Computed values

a Sb$_6$Y$_5$Zr(010) slab [C2/m] (12.8 Å film) was studied in r²SCAN, where its work function Φ equals 3.57 eV.
A neutral S vacancy (site 3 of 3) in BeY3CrS7 [P63] (24-atom cell) was studied in SCAN0 (remark: not the ground state; doubtful), where its computed maximum bandgap in the neighbourhood of the Fermi energy equals 2.491 eV.
a C$_4$SiTiW$_2$(11$\bar{2}$0) slab [P3m1] (8.0 Å film) was studied in HSE, where its ionization potential (IP) equals 4.58 eV.
Within HSE, Pt substituting for Rh (site 1 of 3) in Sc2Ir3Rh3B4 [P2/m] (1 in 6) is found to have a density of electronic states g(E) within roughly 0.4 eV on either side of the Fermi level of 0.237 states/eV per atom.
a Pd$_8$SbTe$_2$(100) slab [C2/m] (14.2 Å film) was studied in r²SCAN, where its surface energy per unit area equals 0.52 J/m2.
Within HISS, an Al$_6$Cu$_5$Rh(010) slab [Cmmm] (6.3 Å film) (remark: doubtful: it includes the strain energy of another functional's geometry) is found to have a surface energy per unit area of 1.23 J/m2.
Within HSE, Cs substituting for Ba in K2BaBiH [P2/m] (1 in 6) is found to have a computed maximum bandgap in the neighbourhood of the Fermi energy of 1.098 eV and a computed energy gap between occupied and unoccupied states of 0.000 eV.
Within r2SCAN+SOC, SrPt2B [P3212] is found to have a density of electronic states g(E) within roughly 0.4 eV on either side of the Fermi level of 0.354 states/eV per atom.
Within GGA-PBEsol, an iodine dopant on a selenium site (I$_\text{Se}$) in Th3P4-type La$_3$Se$_4$ (1 in 16) is found to have a substitution energy of 1.54 eV.
a zirconium(IV) pyrophosphate(001) slab [Pnnm] (8.2 Å film) was studied in HSE, where its surface energy per unit area equals 1.33 J/m2.
ordered ZnS$_{0.625}$Te$_{0.375}$ [Cm] was studied in GGA-PBEsol, where its enthalpy of formation equals -0.61 eV atom⁻¹.
Within HSE, the (11-20) surface of YTlSSe [P63mc] (6.0 Å film) is found to have a mean nearest-neighbor separation of 2.747 Å, a z$_{max}$ − z$_{min}$ of the slab's atomic positions of 5.505 Å and a shortest nearest-neighbor distance of 2.591 Å.